Simulation summary

As2La4SSe2 (#12), uniaxially strained by -1% along [010] / CHGNet 0.3.0 (machine-learned potential) / volume: 29.8 Å³ per atom
Sr3AsClBr2 (P4/mmm), -1% biaxial strain in the (001) plane / HSE06 / volume: 33.6 Å³ per atom
AsRhTh (#216) / r2SCAN+SOC / volume: 22.8 Å³ per atom
AlB4Mn3 (#47) / PBEsol / volume: 8.3 Å³ per atom
Au4Cd3Ti2 (#164) / PET-MAD-S 1.6 (machine-learned potential) / volume: 18.2 Å³ per atom
C6H7IO3 (#1) / r2SCAN+D3(BJ) / volume: 10.8 Å³ per atom
B4Co2Ta (#71) / PBEsol / volume: 8.3 Å³ per atom
C6H12S2 (#2) / HSE06+D3 / volume: 10.2 Å³ per atom
CuLa3Se7Si (#173) / PBEsol / volume: 24.6 Å³ per atom
InAlO3 (Pm-3m) / r2SCAN / volume: 9.9 Å³ per atom
K3RbPbP2 (R3m) / PBEsol / volume: 38.3 Å³ per atom
CuHg2ScSe4 (Cm) / PBEsol / volume: 26.1 Å³ per atom